PBE+D3(BJ) gives a sheet of BiSbTe3 a unit-cell edge length a of 4.291 Å, a mean nearest-neighbor separation of 3.051 Å and a thickness excluding van der Waals radii of 7.499 Å.